{"formula": "IrO2", "sg": "P42/mnm", "case": "S migration by the interstitial mechanism, at rest S takes a site of O and pushes that atom out, at the highest saddle for diffusion along [001], S next to 3 O and 2 Ir", "xc": "r2SCAN", "shortest S-O distance [Å]": 1.83, "shortest S-Ir distance [Å]": 2.29, "distance of S from the nearest ideal O site [Å]": 1.37, "length of S's hop [Å]": 0.99}